Calculated properties

- Y$_{2}$Sr$_{2}$Ge$_{2}$O (I4/mmm, no. 139): r2SCAN meta-GGA modulus of the oxygen nuclear quadrupole coupling e²Qq/h 0.995 MHz, highest-frequency O NQR line 0.298 MHz
- Hf2Ag3In2 (C2/m): r2SCAN meta-GGA modulus of the indium nuclear quadrupole coupling e²Qq/h 103 MHz, highest-frequency In NQR line 16.9 MHz
- Na<sub>2</sub>Mn(CO<sub>3</sub>)(PO<sub>4</sub>) (P2<sub>1</sub>/m): r²SCAN+U modulus of the manganese nuclear quadrupole coupling e²Qq/h 32.2 MHz, highest-frequency Mn NQR line 9.66 MHz, principal EFG component V$_{zz}$ at the C site 2.93 ×10²¹ V/m², C quadrupolar asymmetry parameter η$_{Q}$ 0.51, principal EFG component V$_{zz}$ at the P site 1.82 ×10²¹ V/m², P quadrupolar asymmetry parameter η$_{Q}$ 0.05
- Sr2Zn3AlSi4 (P-4m2): r2SCAN meta-GGA modulus of the aluminum nuclear quadrupole coupling e²Qq/h 4.80 MHz, highest-frequency Al NQR line 1.44 MHz
- ZnPtSr (P4/nmm, no. 129): r2SCAN meta-GGA modulus of the zinc nuclear quadrupole coupling e²Qq/h 1.54 MHz, highest-frequency Zn NQR line 0.463 MHz
- Pd$_{5}$TiSc$_{2}$ (Pbam, no. 55): r2SCAN meta-GGA modulus of the titanium nuclear quadrupole coupling e²Qq/h 22.1 MHz, highest-frequency Ti NQR line 4.54 MHz
- Zr4SbAs2P (P-6m2): r2SCAN meta-GGA modulus of the arsenic nuclear quadrupole coupling e²Qq/h 15.7 MHz, highest-frequency As NQR line 7.85 MHz, principal EFG component V$_{zz}$ at the P site -0.80 ×10²¹ V/m², P quadrupolar asymmetry parameter η$_{Q}$ 0.00
- AlSrSi$_{2}$ (P$\bar{3}$m1, no. 164): r2SCAN meta-GGA modulus of the aluminum nuclear quadrupole coupling e²Qq/h 2.41 MHz, highest-frequency Al NQR line 0.723 MHz
- InRh$_{2}$As (P2$_{1}$/c, no. 14): r2SCAN meta-GGA modulus of the arsenic nuclear quadrupole coupling e²Qq/h 53.6 MHz, highest-frequency As NQR line 30.1 MHz
- LaMgPd5P2 (P4/mmm): r2SCAN meta-GGA modulus of the magnesium nuclear quadrupole coupling e²Qq/h 0.475 MHz, highest-frequency Mg NQR line 0.142 MHz, principal EFG component V$_{zz}$ at the P site 7.71 ×10²¹ V/m², P quadrupolar asymmetry parameter η$_{Q}$ 0.00
- Cu$_{2}$ZrGe$_{2}$ (I4/mmm, no. 139): r2SCAN meta-GGA modulus of the copper nuclear quadrupole coupling e²Qq/h 2.14 MHz, highest-frequency Cu NQR line 1.07 MHz, principal EFG component V$_{zz}$ at the Ge site 5.89 ×10²¹ V/m², Ge quadrupolar asymmetry parameter η$_{Q}$ 0.00, modulus of the germanium nuclear quadrupole coupling e²Qq/h 27.9 MHz, highest-frequency Ge NQR line 4.65 MHz
- AlNbHf$_{10}$Sb$_{4}$ (I422, no. 97): r2SCAN meta-GGA modulus of the aluminum nuclear quadrupole coupling e²Qq/h 4.53 MHz, highest-frequency Al NQR line 1.36 MHz, principal EFG component V$_{zz}$ at the Sb site 14.1 ×10²¹ V/m², Sb quadrupolar asymmetry parameter η$_{Q}$ 0.75, modulus of the antimony nuclear quadrupole coupling e²Qq/h 185 MHz, highest-frequency Sb NQR line 50.9 MHz
- MgHf2Rh4Sn (R-3m): r2SCAN meta-GGA modulus of the hafnium nuclear quadrupole coupling e²Qq/h 107 MHz, highest-frequency Hf NQR line 22.9 MHz, principal EFG component V$_{zz}$ at the Sn site 0.14 ×10²¹ V/m², Sn quadrupolar asymmetry parameter η$_{Q}$ 0.00
- MgCoPt2 (P4/mmm): r2SCAN meta-GGA modulus of the cobalt nuclear quadrupole coupling e²Qq/h 64.4 MHz, highest-frequency Co NQR line 13.8 MHz
- HgCaKCl$_{5}$ (C2/c, no. 15): r²SCAN+rVV10 modulus of the calcium nuclear quadrupole coupling e²Qq/h 2.34 MHz, highest-frequency Ca NQR line 0.501 MHz
- Al$_{4}$Cu$_{9}$Ca (I4/mcm, no. 140): r2SCAN meta-GGA modulus of the aluminum nuclear quadrupole coupling e²Qq/h 5.37 MHz, highest-frequency Al NQR line 1.60 MHz
- CoBa$_{2}$B$_{6}$O$_{12}$ (R$\bar{3}$, no. 148): r²SCAN+U modulus of the cobalt nuclear quadrupole coupling e²Qq/h 91.5 MHz, highest-frequency Co NQR line 19.2 MHz, principal EFG component V$_{zz}$ at the B site 2.57 ×10²¹ V/m², B quadrupolar asymmetry parameter η$_{Q}$ 0.66, modulus of the boron nuclear quadrupole coupling e²Qq/h 2.52 MHz, highest-frequency B NQR line 1.35 MHz
- Li2CuCoF6 (P21/c): r²SCAN+U modulus of the copper nuclear quadrupole coupling e²Qq/h 106 MHz, highest-frequency Cu NQR line 53.1 MHz, principal EFG component V$_{zz}$ at the Co site 9.71 ×10²¹ V/m², Co quadrupolar asymmetry parameter η$_{Q}$ 0.39, modulus of the cobalt nuclear quadrupole coupling e²Qq/h 98.6 MHz, highest-frequency Co NQR line 20.8 MHz
- Cu$_{2}$LiNaO$_{4}$ (Cm, no. 8): r2SCAN meta-GGA modulus of the lithium nuclear quadrupole coupling e²Qq/h 0.193 MHz, highest-frequency Li NQR line 0.108 MHz
- RhZnSr$_{2}$O$_{6}$ (R$\bar{3}$, no. 148): r2SCAN meta-GGA modulus of the oxygen nuclear quadrupole coupling e²Qq/h 5.96 MHz, highest-frequency O NQR line 1.79 MHz
- KCoBr4 (Fddd): r²SCAN+U+rVV10 modulus of the cobalt nuclear quadrupole coupling e²Qq/h 150 MHz, highest-frequency Co NQR line 31.3 MHz, principal EFG component V$_{zz}$ at the Br site 25.9 ×10²¹ V/m², Br quadrupolar asymmetry parameter η$_{Q}$ 0.09, modulus of the bromine nuclear quadrupole coupling e²Qq/h 193 MHz, highest-frequency Br NQR line 96.6 MHz
- NbRb$_{2}$Cl$_{6}$ (I4/mmm, no. 139): r²SCAN+rVV10 modulus of the niobium nuclear quadrupole coupling e²Qq/h 88.5 MHz, highest-frequency Nb NQR line 14.7 MHz
- Ni$_{3}$Hf (P6$_{3}$/mmc, no. 194): r2SCAN meta-GGA modulus of the nickel nuclear quadrupole coupling e²Qq/h 12.6 MHz, highest-frequency Ni NQR line 7.20 MHz
- Cr2MoO8 (Cmm2): r²SCAN+U+rVV10 modulus of the molybdenum nuclear quadrupole coupling e²Qq/h 9.20 MHz, highest-frequency Mo NQR line 2.73 MHz
- La6MgCo2 (C2/m): r2SCAN meta-GGA modulus of the cobalt nuclear quadrupole coupling e²Qq/h 107 MHz, highest-frequency Co NQR line 22.9 MHz
- MoK$_{2}$H$_{7}$ (C2/c, no. 15): r2SCAN meta-GGA modulus of the molybdenum nuclear quadrupole coupling e²Qq/h 7.31 MHz, highest-frequency Mo NQR line 2.18 MHz
- BiTiZr$_{4}$ (C2/c, no. 15): r2SCAN meta-GGA modulus of the bismuth nuclear quadrupole coupling e²Qq/h 309 MHz, highest-frequency Bi NQR line 51.2 MHz
- FeGdKO$_{3}$ (Cmcm, no. 63): r²SCAN+U modulus of the gadolinium nuclear quadrupole coupling e²Qq/h 680 MHz, highest-frequency Gd NQR line 343 MHz, principal EFG component V$_{zz}$ at the Fe site -5.49 ×10²¹ V/m², Fe quadrupolar asymmetry parameter η$_{Q}$ 0.52
- Pd$_{6}$MgLa (P4/mmm, no. 123): r2SCAN meta-GGA modulus of the magnesium nuclear quadrupole coupling e²Qq/h 0.822 MHz, highest-frequency Mg NQR line 0.247 MHz
- Zr2TiNiPd3As4 (Pm): r2SCAN meta-GGA modulus of the nickel nuclear quadrupole coupling e²Qq/h 7.22 MHz, highest-frequency Ni NQR line 4.00 MHz
- MoCaSr$_{2}$O$_{6}$ (P2$_{1}$/c, no. 14): r2SCAN meta-GGA modulus of the calcium nuclear quadrupole coupling e²Qq/h 0.537 MHz, highest-frequency Ca NQR line 0.109 MHz, principal EFG component V$_{zz}$ at the Mo site -1.23 ×10²¹ V/m², Mo quadrupolar asymmetry parameter η$_{Q}$ 0.96, modulus of the molybdenum nuclear quadrupole coupling e²Qq/h 0.656 MHz, highest-frequency Mo NQR line 0.175 MHz
- InAu$_{11}$Ba (C2/m, no. 12): r2SCAN meta-GGA modulus of the indium nuclear quadrupole coupling e²Qq/h 175 MHz, highest-frequency In NQR line 28.9 MHz